Calculated properties

| compound | space group | system | theory | remark | result |
|---|---|---|---|---|---|
| ordered Mg0.5Zn0.5As(100) surface | Pca21, orthorhombic | against: TiO2 | r²SCAN+rVV10 | about 0.5 eV more on a face of like energy | depth of the valence band maximum below the vacuum level in semilocal DFT 4.61 eV; χ (semilocal DFT) 3.59 eV |
| Cs15CuPd8I16Cl32 | Cm, monoclinic | - | HSEsol | - | magnetic moment 0.00 μ_B/atom |
| NaZn2Ta2F15 | P2/c | - | DFT-r2SCAN | - | bulk elastic modulus 13 GPa |
| Cs4TeO5 | I4 | - | r²SCAN+rVV10 | - | cell volume per atom 22.9 Å3/atom |